DFT results

Q: What does LDA+U give for rhombohedral MnPtBr6 [R-3]?
A: The net magnetic moment μ is 0.0 μB/atom.

Q: What does rVV10 give for WVS3Te [P3m1]?
A: The net magnetic moment μ is 0.1 μB/atom.

Task: estimate the WC result for tetragonal Pb2FeO2F2 [I4/mmm].
Answer: net magnetic moment μ 0.5 μB/atom

Q: What does LDA give for tetragonal TaTiNi2Ge4 [P4mm] (pressure: 10 GPa)?
A: The net magnetic moment μ is 0.0 μB/atom.

Q: What does vdW-DF2 give for orthorhombic V2TiWS8 [Pmm2]?
A: The net magnetic moment μ is 0.1 μB/atom.

Q: What does r²SCAN give for VGaCo2 [P4/mmm]?
A: The net magnetic moment μ is 0.5 μB/atom.
Measurements on VGaCo2 (L2_1, Fm-3m) find a saturation moment per atom of 0.487 μB.

Task: estimate the LDA result for CaFe2Si2 [I4/mmm].
Answer: net magnetic moment μ 0.5 μB/atom

Q: What does HISS give for hexagonal TiCoGe [P63/mmc] (fixed MnCoGe cell)?
A: The net magnetic moment μ is 0.5 μB/atom.

Q: What does r²SCAN give for trigonal VMn3Ge2C2 [P3m1]?
A: The net magnetic moment μ is 0.8 μB/atom.

Task: estimate the HSE result for L10 MnPd [P4/mmm] (under biaxial strain of +0.5% in the (001) plane).
Answer: net magnetic moment μ 0.0 μB/atom

Task: estimate the mTASK result for tetragonal Cs2MoOBr5 [I4mm].
Answer: net magnetic moment μ 0.1 μB/atom

Task: estimate the BEEF-vdW result for trigonal V3CrSe8 [P-3m1].
Answer: net magnetic moment μ 0.4 μB/atom

Task: estimate the r²SCAN result for hexagonal Cr2CSn [P63/mmc] (remark: doubtful: the run may have ended in a false, metastable or unconverged electronic or spin state).
Answer: net magnetic moment μ 0.7 μB/atom

Q: What does HSE give for Cr2Pt4NiPd [I4/mmm]?
A: The net magnetic moment μ is 1.1 μB/atom.

Q: What does r²SCAN give for orthorhombic VNiIrPt [Pmmm]?
A: The net magnetic moment μ is 0.3 μB/atom.

Task: estimate the r²SCAN result for tetragonal Ba2CrO4 [I4/mmm].
Answer: net magnetic moment μ 0.3 μB/atom